First-principles data

When Sc2In2Al3N7 (R3m) is calculated with SevenNet-0 (machine-learned potential), the formation energy per atom is -0.90 eV/atom.
When ordered Sc0.25In0.25Al0.5N (P3m1) is calculated with DFT (PBE) (remark: doubtful: it includes the strain energy of another functional's geometry), the formation energy per atom is -0.94 eV/atom.
When Zn2PCl (P3m1) is calculated with PBE+D3(BJ), the formation energy per atom is -0.43 eV/atom.
We ran PET-OMAD-S (machine-learned potential) on TaNb5N6 (Pmm2) and found that its formation energy per atom is -1.36 eV/atom.
We ran DFT (PBE) on ordered Hf0.5Zr0.5 (Pm-3m) (remark: doubtful: it includes the strain energy of another functional's geometry) and found that its formation energy per atom is 0.15 eV/atom.
When HfMoNb2N4 (Pmm2) is calculated with DFT (PBE), the formation energy per atom is -1.18 eV/atom.
We ran r2SCAN+rVV10 on Cd2HgZnSe4 (P3m1) (remark: doubtful: it includes the strain energy of another functional's geometry) and found that its formation energy per atom is -0.59 eV/atom.
When Hf2PbSiO8 (I-4m2) is calculated with MACE-MPA-0+D3(BJ) (machine-learned potential), the formation energy per atom is -2.76 eV/atom.
We ran SevenNet-0 (machine-learned potential) on BaAlGaO3F2 (P-62c) and found that its formation energy per atom is -2.89 eV/atom.
When TiTa8AlC6 (P-6m2) is calculated with MACE-MPA-0 (machine-learned potential), the formation energy per atom is -0.58 eV/atom.
We ran SevenNet-l3i5+D3(BJ) (machine-learned potential) on Cd2AsCl (R3m) and found that its formation energy per atom is -0.37 eV/atom.
When MoReS3Se (P3m1) is calculated with MACE-MPA-0 (machine-learned potential) (remark: doubtful: it includes the strain energy of another functional's geometry), the formation energy per atom is -0.51 eV/atom.
We ran DFT (LDA) on CdSnGe2O7 (C2) and found that its formation energy per atom is -1.77 eV/atom.
When ordered InSe0.75S0.25 (P-6m2) is calculated with optB88-vdW, the formation energy per atom is -0.58 eV/atom.
When ZrSiCSn (P3m1) is calculated with DFT (PBEsol), the formation energy per atom is 0.64 eV/atom.
When Li2NiFeF7 (Imma) is calculated with PBE+U, the formation energy per atom is -2.71 eV/atom.
We ran revPBE on Pb2RuO4 (I4/mmm) (remark: doubtful: it includes the strain energy of another functional's geometry) and found that its formation energy per atom is -0.80 eV/atom.
We ran DFT (LDA) on TiMoN2 (P3m1) (remark: doubtful: it includes the strain energy of another functional's geometry) and found that its formation energy per atom is -1.33 eV/atom.
When Ga2AlSb3 (Cm) is calculated with RPBE (remark: doubtful: it includes the strain energy of another functional's geometry), the formation energy per atom is -0.18 eV/atom.
When Sc3LaB (Pm-3m) is calculated with rSCAN, the formation energy per atom is -0.05 eV/atom.
Experimentally, Ge3N4 (phase not stated) has a formation enthalpy of -65.27 kJ/mol (298 K). When Ge3N4 (I-43d) is calculated with PET-MAD-S 1.6 (machine-learned potential), the formation energy per atom is -0.13 eV/atom.
We ran DFT (PBEsol) on Ag2ZnSnS4 (I-4) and found that its formation energy per atom is -0.41 eV/atom.
Experimentally, LaIn3 (Pm-3m) has a formation enthalpy of -49.94 kcal/mol, or -0.5414 eV/atom (AuCu3 type, 298 K, DTA). We ran DFT (LDA) on LaIn3 (Pm-3m) and found that its formation energy per atom is -0.54 eV/atom.
We ran SevenNet-l3i5 (machine-learned potential) on Hf4SO7 (P1) and found that its formation energy per atom is -3.17 eV/atom.
When MgPbGe2N4 (Cm) is calculated with DFT (LDA) (remark: doubtful: it includes the strain energy of another functional's geometry), the formation energy per atom is -0.33 eV/atom.
We ran DFT (r2SCAN) on Li2CdPb (F-43m) and found that its formation energy per atom is -0.32 eV/atom.
When In5GaAs6 (Pm) is calculated with DFT (PBE), the formation energy per atom is -0.26 eV/atom.
When Nb2Mo2SSe7 (P3m1) is calculated with DFT (LDA) (remark: doubtful: it includes the strain energy of another functional's geometry), the formation energy per atom is -0.85 eV/atom.
We ran DFT (PBE) on ordered Ge0.75Sn0.25 (Cmmm) (remark: doubtful: it includes the strain energy of another functional's geometry) and found that its formation energy per atom is 0.22 eV/atom.
When Na2O (anti-fluorite, Fm-3m) is measured, the formation enthalpy is -99.4 kcal/mol (298 K). When Na2O (P63/mmc) is calculated with DFT (PBEsol) (remark: doubtful: it includes the strain energy of another functional's geometry), the formation energy per atom is -1.06 eV/atom.
We ran DFT (r2SCAN) on Al4TeSeS2 (P3m1) (remark: doubtful: it includes the strain energy of another functional's geometry) and found that its formation energy per atom is -0.78 eV/atom.
When Pd3Ga2Sb2 (C2/m) is calculated with DFT (PBE), the formation energy per atom is -0.41 eV/atom.